DFT results

PBEsol predicts that Mn5Co6Si (Immm) ((001) plane strained biaxially by +4.5%) has a spin polarization near EF of 62.13 %, a highest spin moment of any atom of 2.780 μB and an average of the two in-plane principal stresses (tension taken as positive) of 15.78 GPa.
r²SCAN predicts that MnPd2Co3 (C2/m) has a spin polarization near EF of -60.34 % and a highest spin moment of any atom of 3.864 μB.
r²SCAN predicts that YFe2CoC (P4/mmm) has a spin polarization near EF of -72.87 % and a highest spin moment of any atom of 2.580 μB.
HSE06 predicts that La2Rh4CoAs3 (P-4m2) (remark: doubtful) has a spin polarization near EF of -35.92 % and a highest spin moment of any atom of 2.139 μB.